Simulation summary

Sr3Pb5O8 [Cm] by r2SCAN+rVV10 (remark: doubtful: the cell and its end members may not have kept one structure) => ΔH_mix relative to PbO (Pbcm) and SrO (Pbcm) 37.15 meV atom⁻¹